According to r2SCAN, AgCuIn₂S₄ [No. 5] has a calculated energy band gap of 0.46 eV. At the PBEsol level, Al₂NbTa₂W₃ [No. 6] shows a calculated energy band gap of 0.00 eV. At the GW (G₀W₀@r2SCAN) level, C₁₄H₁₆Cl₂N₂O₆ [No. 2] (under an applied pressure of 1 GPa) shows a calculated energy band gap of 4.00 eV. At the HSE06 level, CsKTl2Pb2 [P4mm] shows a calculated energy band gap of 0.00 eV. At the LDA level, ordered Mg₀.₂₅Cd₀.₅Hg₀.₂₅S [No. 156] (at the lattice parameters of MgCd₂HgSe₄) shows a calculated energy band gap of 0.52 eV. According to PBEsol, AlMnRuZr [No. 216] (uniaxial strain ∥ [001]: +0.8%) has a calculated energy band gap of 0.00 eV. At the HSE06 level, Ag₄Pt₄ScY₃ [No. 8] (uniaxial strain ∥ [100]: +1.2%) shows a calculated energy band gap of 0.00 eV. At the DD-r2SCANH level, C₂₈H₂₄N₂O₄Se₄ [No. 2] shows a calculated energy band gap of 2.59 eV.